InSb, (110)-cut slab, around 12 angstroms thick, outermost antimony swapped out for nitrogen; GGA-PBEsol (remark: doubtful); average DOS within approximately ±0.2 eV of the Fermi level 0.417 states/eV per atom